First-principles data

formula	symmetry	method	elastic constant C33 [GPa]	elastic constant C44 [GPa]	elastic constant C66 [GPa]
Fe7C3	Pnma	RPBE	385	101	48.6